Simulation summary

chalcopyrite magnesium silicon phosphide (I-42d) / GGA-PBEsol (remark: without LO-TO splitting) / highest optical phonon frequency at Γ 480 cm^-1